r²SCAN gives the (100) surface plane of Fr₂NaBiBr₆ in Fm3̄m a surface formation energy of 0.18 J/m2.